Within HSE06 hybrid DFT, Sr4SeS3 [Pm-3m] is found to have a magnetic moment of 0.00 μ_B/atom.
N₄ScTi₃ [R-3m] was studied in DFT (PBEsol), where its magnetic moment equals 0.00 μ_B/atom.